{"formula": "HfO2", "sg": "Pca21", "case": "Li on Hf's site", "xc": "r²SCAN", "remark": "the spin is unsure", "number of unpaired electrons (q = +3)": 0.0}
{"formula": "(101) face of α-cristobalite (SiO2) bearing 4.9 single silanols (≡Si–OH) per square nanometre", "case": "reaction O-SiH3* + iPrOH → O-SiH2(OiPr)* + H2 (co-reactant's ligand exchange; following O-H* + SiH3(NiPr2) → O-SiH3* + HNiPr2; the grafted Si is bonded to one O of the surface), 1.63 nm² surface cell", "xc": "r²SCAN+rVV10", "remark": "not checked against measurements", "reactant Ead (negative for exothermic adsorption) [eV]": -0.92, "net energy change from isolated reactants to isolated products [eV]": -1.46, "energy of the adsorbed products relative to the separated reactants, prior to desorption [eV]": -1.52, "desorption energy of the gaseous byproduct [eV]": 0.06}